crystal	symmetry	system	functional	mean atomic volume [Å³/atom]
monoclinic Nb2VN3	C2/m, no. 12	biaxially strained by +3% in the (001) plane	GGA-PBEsol	10